Simulation summary

MgFe$_3$Al$_9$ [C2/m] by DFT-r2SCAN => mean Bader charge (Mg) 1.62 e, mean Bader charge (Fe) -2.61 e, mean Bader charge (Al) 0.69 e
ScCo2GeC [Cmcm] by DFT-r2SCAN => mean Bader charge (Sc) 1.73 e, mean Bader charge (Co) -0.07 e, mean Bader charge (Ge) -0.30 e, mean Bader charge (C) -1.28 e
Tl$_2$PbHgCl$_4$ [C2/m] by r²SCAN+rVV10 => mean Bader charge (Tl) 0.71 e, mean Bader charge (Pb) 1.32 e, mean Bader charge (Hg) 0.04 e, mean Bader charge (Cl) -0.70 e
delafossite CoPdO$_2$ by r²SCAN+U => mean Bader charge (Co) 1.51 e, mean Bader charge (Pd) 0.49 e, mean Bader charge (O) -1.00 e
RbLiZrSe$_3$ [P2$_1$/m] by r²SCAN+rVV10 => mean Bader charge (Rb) 0.82 e, mean Bader charge (Li) 0.86 e, mean Bader charge (Zr) 2.07 e, mean Bader charge (Se) -1.25 e
Ba$_3$IrO$_6$ [Fm$\bar{3}$m] by DFT-r2SCAN => mean Bader charge (Ba) 1.58 e, mean Bader charge (Ir) 2.33 e, mean Bader charge (O) -1.18 e
RbHIF$_7$ [P$\bar{1}$] by DFT-r2SCAN => mean Bader charge (Rb) 0.94 e, mean Bader charge (H) 0.74 e, mean Bader charge (I) 3.19 e, mean Bader charge (F) -0.70 e
As$_2$P [C2/m] by r²SCAN+rVV10 => mean Bader charge (As) 0.10 e, mean Bader charge (P) -0.21 e
Zr$_2$V$_2$Ru [I4/mmm] by DFT-r2SCAN => mean Bader charge (Zr) 1.18 e, mean Bader charge (V) -0.28 e, mean Bader charge (Ru) -1.78 e
TiPt$_{12}$Sn$_3$ [P4/mmm] by DFT-r2SCAN => mean Bader charge (Ti) 1.72 e, mean Bader charge (Pt) -0.45 e, mean Bader charge (Sn) 1.23 e
La$_2$Y$_2$Co [C2/m] by DFT-r2SCAN => mean Bader charge (La) 0.55 e, mean Bader charge (Y) 0.54 e, mean Bader charge (Co) -2.18 e
Rb3HgZn2F9 [P-3m1] by DFT-r2SCAN => mean Bader charge (Rb) 0.91 e, mean Bader charge (Hg) 1.31 e, mean Bader charge (Zn) 1.52 e, mean Bader charge (F) -0.78 e